hexagonal VTaC<sub>2</sub> (P-6m2, hexagonal)
functional: PBEsol
remark: doubtful
phonon-limited basal-plane resistivity at 300 K: 73.26 uOhm cm
phonon contribution to the c-axis resistivity at 300 K: 179.1 uOhm cm
λ<sub>ep</sub>: 2.003
electronic mean free path at T = 300 K: 0.864 nm